- (001)-oriented TlV<sub>8</sub>Se<sub>14</sub>S<sub>2</sub> surface [P2/m]: r2SCAN r2SCAN-calculated hydrogen adsorption energy ΔE_H -0.18 eV, ΔE<sub>ads</sub>(OH) at the r²SCAN level 0.96 eV, difference in adsorption energy (H minus OH) at the r2SCAN level -1.14 eV
- Sc-Ta-Al compound Sc<sub>2</sub>Ta<sub>4</sub>Al<sub>7</sub> [R-3m], (0001) face, slab: large: r2SCAN r2SCAN-calculated hydrogen adsorption energy ΔE_H -0.57 eV
- HfTaC2 [R-3m], (10-14) surface: r2SCAN r2SCAN-calculated hydrogen adsorption energy ΔE_H 0.10 eV, ΔE<sub>ads</sub>(CH<sub>3</sub>) at the r²SCAN level 1.06 eV, difference in adsorption energy (H minus CH<sub>3</sub>) at the r2SCAN level -0.96 eV
- Hf-Pd-Pt compound Hf<sub>2</sub>Pd<sub>4</sub>Pt<sub>9</sub> [I4/m], (123) face: r2SCAN r2SCAN-calculated hydrogen adsorption energy ΔE_H -0.68 eV, ΔE<sub>ads</sub>(OH) at the r²SCAN level -1.16 eV, difference in adsorption energy (H minus OH) at the r2SCAN level 0.48 eV